With r2SCAN+rVV10, we obtain for C₁₆H₁₂CdN₁₀O₆ in P-1, No. 2 a dE_g/dP of -59.5 meV/GPa, a theoretical dE_g/d ln V of 0.85 eV, a theoretical dE_g^dir/d ln V of 0.60 eV and an incompressibility K of 14.3 GPa.